Computed values

When O₂(a) → 2 O(a) over Rh(100) is calculated with rev-vdW-DF2 (remark: it probably has a faster way to split; the saddle is mainly another motion than the bond's breaking), the O-O distance in the transition state (breaking bond) is 1.38 Å, the magnitude of the transition state's imaginary frequency (rigid slab) is 91 cm-1, the net Bader charge on the adsorbate in the transition state is -0.67 e and the zero-point correction to the forward barrier is -0.01 eV.